Computed values

At the r²SCAN level, Ta3WC4 [#12] (C2/m ordering, 46% unlike pairs) (remark: doubtful: it includes the strain energy of another functional's geometry) shows a ΔE vs. C2/c order of -4.745 meV per atom.
At the LDA level, Pb3Se2Te [C2/m] (C2/m order) (remark: doubtful: it includes the strain energy of another functional's geometry) shows a ΔE vs. C2/c order of -4.193 meV per atom.
According to PBE, lithium hafnate (Li2HfO3) [#12] (remark: doubtful: it includes the strain energy of another functional's geometry) has a ΔE vs. C2/c order of 25.74 meV per atom.
According to RPBE, lithium metatitanate (Li2TiO3) [#12] (C2/m ordering, 39% unlike pairs) (remark: doubtful: it includes the strain energy of another functional's geometry) has a ΔE vs. C2/c order of 207.7 meV per atom.